Within r2SCAN+rVV10, epitaxial Ni strained to the in-plane lattice of Ir(111) (3 ML thick) is found to have a vacuum level relative to the Fermi level of 4.39 eV, a nearest-neighbor distance from the first layer to substrate Ir of 2.58 Å, a Bader atomic charge averaged over the first layer of 0.12 e, a top-layer spin magnetic moment per atom (Hirshfeld, absolute value) of 0.89 μ_B and a top-layer d-band centroid relative to the Fermi energy of -1.61 eV. Within r2SCAN+rVV10, I/RuAl(110) with 8.0 I atoms nm⁻² adsorbed on the originally clean surface (lateral cell area of 1.00 nm²) (remark: r2SCAN+rVV10's magnetism here may be an artefact; this method missed its lab check on level shifts) is found to have a vacuum level relative to the Fermi level of 4.15 eV and a modification-induced work function change, ΔΦ of -0.68 eV.